DFT results

At the r2SCAN meta-GGA level, YZrNi2Si2 (space group P21/m) shows a magnetic moment of 0.00 μB/atom.